Calculated properties

Calculations on the CsNdCdTe₃(041) surface (space group Cmcm, no. 63) with r²SCAN+rVV10 yield a specific surface energy of 0.38 J m⁻². Calculations on Zr₂TaTc₄C₃ (space group I4/mmm, no. 139) with r²SCAN yield an incompressibility of 273 GPa.